First-principles data

crystal & system & theory & remark & result \\
\hline
the reaction SiHN(CH3)2* → SiN(CH3)2* + H* on Ni/Si-terminated NiSi(010) (axes b < a < c) & - & optB88-vdW//rev-vdW-DF2 & not checked against measurements & reaction energy (each species adsorbed separately) 0.01 eV \\
the reaction CHCHCCHCHCO* → CHCHCCHCH* + CO* on Rh(100) & - & rev-vdW-DF2 & not checked against measurements & reaction energy (each species adsorbed separately) -0.57 eV \\
a-SiO$_2$ surface with OH coverage of 4.1 nm⁻² & etch step (*O)SiF3 + HCl(g) + NH3(g) → *OH + NH3(g) + SiClF3(g) (HCl breaking the last Si-O back bond, with NH3 as the proton's relay; once the site has reacted with 2 HF), surface Si with pre-reaction bonds to F of 1.56, 1.57 and 1.57 Å and to O of 1.60 Å, of which the 1.60 Å one breaks, lateral cell area 1.45 nm² & rev-vdW-DF2//r2SCAN+rVV10 & not checked against measurements; one patch of a glass that a learned potential made; one site of one small amorphous model; the surface is metastable, as it has a lower form & reaction energy (from the separated reactants to the separated products) 0.25 eV \\
elementary step Zr(C$_2$H$_5$)Cl$_3$(ads) + H(ads) → ZrCl$_3$(ads) + C$_2$H$_6$(ads) on D023-ZrAl$_3$(110) (Al termination) & - & optB88-vdW//rev-vdW-DF2 & this method puts whole depositions too far uphill & reaction energy (each species adsorbed separately) 0.26 eV \\
H-terminated InN(0001) & reaction H* + H* → H2(g) (recombinative desorption) at two neighbouring top atoms (In-H and In-H), H adatoms at 0.75 per surface atom, 1.30 nm² cell & r2SCAN+rVV10 & not checked against measurements; its electronic state is in doubt & reaction energy (to the adsorbed products, before desorption) 0.65 eV; desorption energy of the gaseous product 0.14 eV \\
reaction Ni(tmeda)(C2H4)Cl* → Ni(tmeda)Cl* + C2H4* on Al-terminated NiAl(100) & tmeda: tetramethylethylenediamine & RPBE//rev-vdW-DF2 & this method puts whole depositions too far uphill; a bond is so stretched that an adsorbate may be little more than its pieces & reaction energy (each species adsorbed separately) -1.90 eV \\
O$_3$(ads) → O$_2$(ads) + O(ads) on Ru(0001) at a PF$_3$ precoverage of 2.9 nm⁻² & simulation cell of 1.02 nm² in the surface plane & rev-vdW-DF2 & not checked against measurements; an adsorbed state may be short-lived; only a state on top of the layer, and a chemisorbed one may have been missed; it may split as it lands & reaction energy (each species adsorbed separately) -6.42 eV \\
H-free amorphous silicon oxycarbide with 9 at.% C (Si$_{42}$C$_{10}$O$_{64}$ model) & reaction Si-C + CH3OH → Si-OCH3 + H-C of one molecule with one Si-C bond, single typical site, bond length 1.93 Å, target Si coordination: 2 O and 2 C, leaving C coordination: 4 Si, angles to the bond at C: 109°, 113°, 117° & rev-vdW-DF2 on r2SCAN+rVV10 geometries & the same calculation in r2SCAN+rVV10 missed its lab check on reaction energies; the glass is a bond-switching model; other bonds change too & reaction energy (from the free gas and the empty glass, negative if favourable) -0.16 eV \\
(2×1)-reconstructed Ge(100) surface with each dimer atom capped by a single H & etch step (*Ge)2GeCl2 → the surface without it + GeCl2(g) (GeCl2 leaving; once the site has reacted with 1 HCl), periodic slab with a lateral area of 1.28 nm² & rev-vdW-DF2//r2SCAN+rVV10 & r2SCAN+rVV10 missed its lab check on desorption & reaction energy (to the separated products) 1.96 eV; desorption energy of the gaseous product 0.57 eV \\
dissociation of adsorbed AlF$_2$ into adsorbed AlF and F on Pt(111) & - & r2SCAN+rVV10//rev-vdW-DF2 & this method puts whole depositions too far uphill & reaction energy (each species adsorbed separately) 1.40 eV \\
dissociation of adsorbed NiCl$_2$ into adsorbed NiCl and adsorbed Cl on the Si-terminated (111) surface of NiSi$_2$ precovered with 8.7 Cl per nm² & simulation cell of 1.15 nm² in the surface plane & rev-vdW-DF2 & this method puts whole depositions too far uphill; the surface itself rearranges; the layer rearranges into a higher form than its reference, and a lower one may exist & reaction energy (each species adsorbed separately) -0.42 eV \\
MoSi$_2$(110) surface step CH$_3$CHCH$_3$(a) → CH$_3$CCH$_3$(a) + H(a) (tetragonal phase, Mo/Si-terminated) & - & RPBE//rev-vdW-DF2 & not checked against measurements & reaction energy (each species adsorbed separately) 0.37 eV \\
hydroxylated tetragonal SrTiO$_3$(001), SrO termination, with 3.3 and 3.3 nm⁻² of two-Sr-bridging and lattice OH, respectively & etch step *Sr + *OH + HF(g) + HF(g) → *Sr-F + HF(g) + H2O(g) (HF turning OH into H2O, with a second HF as the proton's relay, with its F going to Sr), lateral cell area of 1.21 nm² & rev-vdW-DF2//r2SCAN+rVV10 & not checked against measurements; the surface is metastable, as it has a lower form & reaction energy (from the separated reactants to the separated products, at the best site found) -0.75 eV \\
CH$_3$CH$_2$OH(ads) → CH$_3$CHOH(ads) + H(ads) on Mo(110) at a CH$_2$CHCH$_2$ precoverage of 2.7 nm⁻² & simulation cell of 1.12 nm² in the surface plane & optB88-vdW//rev-vdW-DF2 & not checked against measurements & reaction energy (each species adsorbed separately) -0.25 eV \\
the reaction HCHO* → CH2* + O* on Ir(111) precovered with 2.9 PF3 per nm² & 1.03 nm² cell & RPBE//rev-vdW-DF2 & not checked against measurements; an adsorbed state may be short-lived & reaction energy (each species adsorbed separately) -0.04 eV \\
six-coordinate site of α-AlF$_3$(01-12) & ligand transfer F* + TiCl4 → Cl* + TiFCl3, which hands Cl to a top Al atom (originally bonded to 6 F; already with 1 Cl in place of as many F), lateral cell area of 1.92 nm² & rev-vdW-DF2//r2SCAN+rVV10 & not checked against measurements; the ligand ends on another atom & reaction energy (from the separated reactants to the separated products) 0.13 eV \\
decomposition of adsorbed Ta(CH$_3$O)$_4$(NH$_3$) to adsorbed Ta(CH$_3$O)$_4$(NH$_2$) and adsorbed H on the nitrogen-terminated (10-11) face of ε-TaN & - & rev-vdW-DF2 & this method puts whole depositions too far uphill; a bond is so stretched that an adsorbate may be little more than its pieces & reaction energy (each species adsorbed separately) -0.91 eV \\
clean In$_{0.5}$Ga$_{0.5}$As(110) surface & etch step *InF + HF(g) → *InF-F + H (on 1 As) (HF splitting its H-F bond; once the site has reacted with 1 HF), periodic slab with a lateral area of 1.46 nm² & r2SCAN+rVV10 & not checked against measurements; other bonds change too; the alloy is an ordered stand-in; the product isn't quite the equation's & reaction energy (from the separated reactants to the product) -0.66 eV \\
fluorinated α-Al2O3(0001), with 15.3 F per nm² & ligand transfer F* + SiH2Cl2 → Cl* + SiH2FCl, which hands Cl to a top Al atom (originally bonded to 3 O and 3 F), 1.37 nm² cell & r2SCAN+rVV10 & not checked against measurements; a surface atom is also pulled from its site; the product has a lower form & reaction energy (from the separated reactants to the separated products) 2.41 eV; desorption energy of the gaseous product 0.59 eV \\
AlCl3F(ads) → AlCl3(ads) + F(ads) on RuAl(110) with mixed Al/Ru termination & - & optB88-vdW//rev-vdW-DF2 & this method puts whole depositions too far uphill & reaction energy (each species adsorbed separately) 0.32 eV \\
reaction Sc(CH3C(O)CHC(CH2)O)(acac)* → Sc(acac)* + CH3C(O)CHC(CH2)O* on Sc/Si-terminated ScSi(010) (axes c < a < b) & acac: acetylacetonate & optB88-vdW//rev-vdW-DF2 & this method puts whole depositions too far uphill & reaction energy (each species adsorbed separately) 1.82 eV \\
SiCl$_2$N(C(CH$_3$)(NCH$_3$))(CH$_3$)* → SiClN(C(CH$_3$)(NCH$_3$))(CH$_3$)* + Cl* on the Co/Si-terminated CoSi$_2$(110) surface & - & RPBE//rev-vdW-DF2 & not checked against measurements & reaction energy (each species adsorbed separately) -0.12 eV \\
hydroxylated rutile SnO2(110), with 4.7 terminal OH and 4.7 bridging OH per nm² & reaction O-H* + O-GaEt2* → (O)2GaEt* + C2H6 (later ligand exchange; following O-H* + GaEt3 → O-GaEt2* + C2H6; the grafted Ga is bonded to one O and one OH of the surface), 1.29 nm² cell & HSE06-D3(BJ)//r2SCAN+rVV10 & not checked against measurements; other bonds change too; sensitive to the slab's thickness & reaction energy (to the separated products) 0.73 eV; reaction energy (to the adsorbed products, before desorption) 0.59 eV; desorption energy of the gaseous product 0.14 eV \\
reaction cyclo[CCH$_2$CH$_2$CHCHCH$_2$CH$_2$CH]* → cyclo[CCH$_2$CHCHCHCH$_2$CH$_2$CH]* + H* on Al/Cu-terminated θ-CuAl$_2$(101) & - & rev-vdW-DF2 & not checked against measurements & reaction energy (each species adsorbed separately) 0.05 eV \\
HfF$_4$ (100) & ligand transfer F* + TiCl4 → Cl* + TiFCl3, which hands Cl to a top Hf atom (originally bonded to 6 F; already with 2 Cl in place of as many F), lateral cell area of 1.52 nm² & HSE06-D3(BJ)//r2SCAN+rVV10 & not checked against measurements; other bonds change too & reaction energy (from the separated reactants to the separated products) 0.63 eV; reaction energy (from the separated reactants to the adsorbed products, before desorption) -0.48 eV; desorption energy of the gaseous product 1.10 eV \\
β-Si$_3$N$_4$(0001) (NH$_2$: 6.0/nm², NH: 6.0/nm²) & reaction N-Zr(NH2)(NMe2)2* + NH3 → N-Zr(NH2)2(NMe2)* + HNMe2 (co-reactant's ligand exchange; following N-H* + Zr(NMe2)4 → N-Zr(NMe2)3* + HNMe2 and then N-Zr(NMe2)3* + NH3 → N-Zr(NH2)(NMe2)2* + HNMe2; the grafted Zr is bonded to one NH and one NH2 of the surface), periodic cell with a 1.50 nm² cross section & rev-vdW-DF2//r2SCAN+rVV10 & not checked against measurements & reaction energy (from the separated reactants to the separated products) 0.38 eV; reaction energy (from the separated reactants to the separated products, at the best site found) 0.23 eV; reaction energy (from the separated reactants to the adsorbed products, before desorption) -0.39 eV; desorption energy of the gaseous product 0.76 eV \\
WO$_3$ with an amorphous structure & reaction W-O + H2O → W-OH + H-O of one molecule with one W-O bond, site-averaged over 3 representative bonds & PBE0-D3(BJ) on r2SCAN+rVV10 geometries & the same calculation in r2SCAN+rVV10 missed its lab check on reaction energies; a learned potential made the glass; its cells are open ones, with large voids; the search is unsure in glasses with a metal; at some sites the attacked bond doesn't fully break & reaction energy (from the free gas and the empty glass, negative if favourable) 0.08 eV \\
clean tungsten (110) surface & reaction Me* + H* → CH4 (ligand's removal by adsorbed hydrogen; following CH4 → Me* + H*), 1.13 nm² slab cell & RPBE//r2SCAN+rVV10 & not checked against measurements & reaction energy (to the separated products) 0.30 eV; reaction energy (to the adsorbed products, before desorption) 0.41 eV; desorption energy of the gaseous product -0.11 eV \\
SiH$_2$SiH$_2$* → 2SiH$_2$* step on Si-terminated Mo$_3$Si(110) + 4.4 Cl/nm² & simulation cell of 1.35 nm² in the surface plane & rev-vdW-DF2 & not checked against measurements & reaction energy (each species adsorbed separately) -0.41 eV \\
Al(CH$_3$)$_3$Cl* → Al(CH$_3$)$_2$Cl* + CH$_3$* on the Al/Cu-terminated η2-CuAl(001) surface, indexed with b < c < a & - & optB88-vdW//rev-vdW-DF2 & this method puts whole depositions too far uphill & reaction energy (each species adsorbed separately) -0.67 eV \\
Si(111) with a full layer of Cl, one on each top Si atom & etch step Cl(g) → Cl (on the site's own Si), with the surface's Si-Si and Si-Si (the named bond) parted, and Si-Cl formed (the first reaction of Cl• near the Si-Si back bond of (*Si)2SiCl2; once the site has reacted with 1 Cl2), lateral cell area of 1.15 nm² & HSE06-D3(BJ)//r2SCAN+rVV10 & not checked against measurements; an adsorbed atom starts beneath the surface; includes the strain of a crowded layer; its electronic state is in doubt; without the halogen atom's spin-orbit coupling & reaction energy (from the separated reactants to the product) -2.28 eV \\
SiBrI$_3$(ads) → SiI$_3$(ads) + Br(ads) on clean Si-terminated ZrSi$_2$(021), axes c < a < b & - & RPBE//rev-vdW-DF2 & not checked against measurements; an adsorbed state has a lower form, perhaps behind a barrier & reaction energy (each species adsorbed separately) -1.57 eV \\